DFT results

HSE06 ΔSCF on r2SCAN geometries predicts that an In atom (neighbours O at 2.21, 2.23, 2.26, 2.27 and 2.32 Å; H at 1.86 Å; nearest metal In at 3.32 Å; 1.86 Å from the defect) at an O vacancy holding one H (charge +1; as H on metal; the missing O was bonded to 3 In; nearest metals In at 2.3 Å, In at 2.7 Å, In at 2.8 Å, In at 2.8 Å and In at 3.6 Å) in non-crystalline In2O3 (remark: not checked against measurements; a learned potential made the glass; without the cell's charged background, about 0.2 eV higher per unit of positive charge) has an In 3d chemical shift in binding energy, referenced to the average of all In sites in the defect-free film of 0.11 eV. CCSD(T)//PBE0-D3(BJ) predicts that the gas-phase reaction TeMe(NHtBu) → TeMe + NHtBu (remark: not checked against measurements; spin-orbit coupling is treated only roughly) has a ΔH_diss(298 K) of the bond of 204.4 kJ mol⁻¹. DD-PBE0 predicts that oxygen vacancy in amorphous In–Ga–Zn–O (In:Ga:Zn = 1:3:2) (remark: a learned potential made the glass; not checked against measurements) has a standard deviation of the (+2/0) charge transition level over sites of 0.37 eV, a site-to-site standard deviation of the +2/0 thermodynamic transition level, allowing any energy-lowering hop in each charge state of 0.38 eV and a standard deviation across sites of the ε(+2/0) level, with the +2 and 0 states at the same site of 0.38 eV. HSE06-D3(BJ)//r2SCAN+rVV10 predicts that H2 adsorbed on a full inhibitor layer of HCOOH (bound by HCOOH + OH* → CHO2* + H2O; 4.1 per nm²) on amorphous SiO2 with 4.1 OH per nm² (1.45 nm² cell) (remark: r2SCAN+rVV10 missed its lab check on layers' densities and losses; one patch of a glass that a learned potential made; the slab has a lower form) has a molecular adsorption energy (negative if bound) of -0.11 eV. rev-vdW-DF2//r2SCAN+rVV10 gives the ligand transfer O* + COF2 → O-COF* + F*, which hands F to a top Mo atom (originally bonded to 6 O) on bare α-MoO3(010) (1.29 nm² cell) (remark: not checked against measurements; the slab may be too thin) an adsorption energy of the reactant in the initial state, negative when bound of -0.18 eV, a reaction energy from the separated reactants to the product of 0.27 eV and a ΔE_rxn (separated reactants → product, most favourable site found) of 0.08 eV. LAK predicts that SrPd3O4 [Pm-3n] (crystal structure from r2SCAN) (remark: it has a gap, or nearly one, in some functional, so may be no metal) has a ρ₀λ product (constant mean free path approximation) of 134 ×10⁻¹⁶ Ω m². B2GP-PLYP-D3(BJ)//ωB97X-D3(BJ) gives gaseous La(SH)2 (name: bis(sulfanyl)lanthanum) (remark: not checked against measurements) a vertical IP of 5.78 eV, an adiabatic IE of 5.61 eV and an electron affinity (vertical) of 1.12 eV. harmonic transition-state theory on r2SCAN+rVV10//rev-vdW-DF2 gives SiH3OC(CH3)(CHC(CH3)(O))(ads) → SiH2OC(CH3)(CHC(CH3)(O))(ads) + H(ads) on Mo(321) (remark: the same calculation in rev-vdW-DF2 missed its lab check on barriers; it probably has a faster way to split) a base-10 logarithm of the per-site reverse rate constant in s⁻¹ at 300 °C and unit coverages of -2.0 and a common logarithm of the reaction probability per molecule striking the surface from the gas at 300 °C of 0.0. optB88-vdW//rev-vdW-DF2 predicts that the nickel (111) surface with adsorbed SiH (surface cell area 0.85 nm²) (remark: not checked against measurements; at best metastable in rev-vdW-DF2) has an E_f per adsorbate at 15.3 nm⁻² (average, referenced to SiH4(g) and H2(g)) of -0.52 eV. r2SCAN meta-GGA gives an O atom (neighbours Zn at 1.91 Å (which has 3 O), In at 2.10 Å (5 O), In at 2.10 Å (4 O); 2.87 Å from the defect) at an O vacancy (charge 0; the missing O was bonded to 2 In, 1 Ga and 1 Zn; nearest metals Zn at 1.8 Å, Ga at 1.9 Å, In at 2.6 Å, In at 2.6 Å and Ga at 3.3 Å) in amorphous InGaZnO4 of low density (4.75 g/cm³) (remark: not checked against measurements; a learned potential made the glass; with the core hole its sign may differ) an O 1s binding energy shift in the initial-state approximation, relative to the O mean in the pristine film of 0.51 eV and an O 1s BE shift (initial state only, same atom, defective minus pristine) of 0.54 eV. r2SCAN meta-GGA predicts that the 9 non-hydroxyl O atoms (those within 4 Å of the defect) at interstitial H (charge -1; as a hydroxyl; nearest metals Zn at 2.3 Å, Ga at 2.5 Å, In at 2.5 Å, Zn at 2.7 Å and Ga at 2.8 Å) in amorphous In-Ga-Zn oxide (In:Ga:Zn = 4:1:1) (remark: not checked against measurements; a learned potential made the glass; it may ionize in a larger cell; metals trap two of the electrons, and in HSE06 such forms are almost never as stable as charge +1; without the cell's charged background, about 0.2 eV higher per unit of positive charge) has an average O 1s XPS binding-energy shift (initial-state approximation, referenced to the same atoms without the defect) of -0.09 eV. HISS + transition-state theory with r2SCAN prefactors gives hydrogen interstitial (H_i) in a-In-Ga-Zn-O with In:Ga:Zn = 1:1:2 (remark: a learned potential made the glass; the activation energy is too high, to judge by measurements) a standard deviation over samples of the activation energy of the defect's diffusivity at charge +1, 100 to 400 °C of 0.14 eV. r2SCAN+rVV10 with PBEsol's Born charges and ε∞ predicts that perovskite (SrTiO3)_4 containing 1 substitutional Ba at Sr positions ((001) film at -3% biaxial strain, space group Cmm2, pseudocubic axes a ≤ b, single domain at 0 K and fixed strain) (remark: this method missed its lab check; for one orientation of the dopants; the cell is polar, so this may be a frozen ferroelectric's response; omits the quantum motion that keeps real SrTiO3 non-polar) has a large-signal out-of-plane permittivity over ±1 MV/cm of 34.7, a field-induced polarization perpendicular to the film at 1 MV/cm, for the stiffer field polarity of 2.98 μC cm⁻² and an out-of-plane Wst at 1 MV/cm (stiffer field polarity) of 1.47 J/cm³. r2SCAN-D4//PBE0-D3(BJ) predicts that the gas-phase reaction GaMe2(OiPr) + H2O → GaMe2(OH) + iPrOH (remark: not checked against measurements; the saddle lies below the separated products; the reactants first form a complex; the barrier from the reactants' complex may be much higher) has an enthalpy of activation at 298 K (one step, relative to separated reactants) of -50.2 kJ mol⁻¹. transition-state theory on r2SCAN+rVV10 gives the reaction [C4H7O]* + HfCl4 → Cl* + [C4H7O]HfCl3* at a full inhibitor layer of butanal (bound by butanal → C4H7O* + ½ H2; 5.6 per nm²) on pristine (100) surface of TiN (1.78 nm² supercell, gas pressure 10 Pa) (remark: not checked against measurements; from a constrained structure, not a true saddle; in the adsorbed product the ligand only bridges to the surface; the product can fall back, so it assumes a further step that takes 1 s; with estimated vibrations) a log10 of the net rate per site in s⁻¹ at 150 °C, ignoring competing reactions of -13.0, a log10 of the net rate per site in s⁻¹ at 250 °C, ignoring competing reactions of -13.1 and a log10 of the net rate per site in s⁻¹ at 350 °C, ignoring competing reactions of -13.0. ωB97X-D3(BJ) predicts that gaseous Mo(CO)5(PH3) (name: pentacarbonyl(phosphine)molybdenum) has a vibrational zero-point energy of 1.902 eV. r2SCAN+rVV10 gives the etch step (*N)2(*NH)Si(CF3) + HF(g) → (*N)2SiF(CF3) + *NH2 (HF breaking the Si-N back bond (to *NH)) on β-phase Si3N4 (0001) surface functionalized with NH2 at 6.0 groups/nm² and NH at 6.0 groups/nm² (1.50 nm² surface cell) an E_HOMO − E_vac of the slab before reaction of -4.63 eV, an E_LUMO − E_vac of the slab before reaction of -0.63 eV and a dipole change Δμ per cell along the outward surface normal (adsorbed-product state minus starting surface) of -0.12 e Å. r2SCAN meta-GGA predicts that the fcc Rh Σ9 (221)[1-10] symmetrical tilt grain boundary containing Al (dopant on Rh site, 1.15 dopant atoms/nm²) has a minimum Al-Rh distance of 2.63 angstrom, a q_Bader(Al solute) of 2.13 e and a normal expansion relative to the clean grain boundary of 0.00 angstrom. RPBE//rev-vdW-DF2 gives the surface reaction CH3C(O)O(ads) + O(ads) → CH2C(O)O(ads) + OH(ads) on Ru(10-15) (remark: not checked against measurements) a ΔEr (each adsorbed species calculated separately) of 0.95 eV. DFT-LDA predicts that hexagonal wurtzite GaN containing scandium on 25% of cation sites, arranged as whole columns along [0001] (unstrained Ga36Sc12N48 supercell) (remark: not checked against measurements) has an open-circuit LA velocity along c, vL^D of 7.45 km s⁻¹. DFT (PBEsol) predicts that (Mg, Si) co-doped layered hexagonal AlN with 4.17% Mg and 4.17% Si on the cation sites, layers held flat (fully relaxed Al44Mg2Si2N48 supercell, one special quasi-random structure) (remark: not checked against measurements) has a lattice parameter a of 3.304 angstrom and a cell length c of 4.144 angstrom. r2SCAN+rVV10 gives the band of the Si-H stretch of SiH bonded to three Si (one mode per cell) at the reacting site before the step Si-H* + Si(nPr)(OMe)3 → Si-Si(nPr)(OMe)2* + MeOH on Si(100)-(2×1), with one H on each dimer atom (1.2 nm² cell) a wave number (harmonic) of 2156 cm-1, an anharmonic frequency (Morse estimate) of 2075 cm-1 and a harmonic frequency ω of the deuterated analog (D for H) of 1551 cm-1. DD-PBE0 on r2SCAN+rVV10 geometries predicts that the perovskite phase of SrTiO3 ((111) film coherently strained to SrRuO3, space group Cc) (remark: not checked against measurements) has a calculated band gap Eg of 3.5 eV. ωB97M(2) with measured sublimation enthalpies and rev-vdW-DF2's formation energy of the solid predicts that the reaction Ir(CH2CHCH2)3(g) + AlH(CH3)2(g) → IrAl(s) + 11/2 C2H4(g) (remark: the same calculation in ωB97M-V missed its lab check) has a reaction enthalpy at 298 K of -0.51 eV.